DFT results

In6P5As [Pmm2] was studied in DFT (PBEsol) (remark: doubtful: the gap is so narrow that the bands may be crossed or inverted), where its computed energy gap equals 0.1 eV.